Formula & Symmetry & Method & Result \\
\hline
YCm$_5$N$_6$ & C2/m & r²SCAN & worst-axis ρ$_{0λ}$ 82.9 ×10⁻¹⁶ Ω m²; current spin polarization 90 % \\
Ga$_5$AuRh$_6$ & Cmmm & r²SCAN & worst-axis ρ$_{0λ}$ 22.9 ×10⁻¹⁶ Ω m² \\